DFT results

crystal; space group; case; method; remark; net magnetic moment [μB per atom]
Cr1 O2 Sn1; P6_3/mmc; +1.5% biaxial strain parallel to (11-20); optB88-vdW+U; -; 0.75
Mn3 S2 Te2 Zn1; R3m; -; N12; not the ground state; 1.81
Fe1 W3; R-3m; -; vdW-DF; -; 0.00
L12 NiPt3; -; -; r2SCAN+SOC; doubtful; 0.42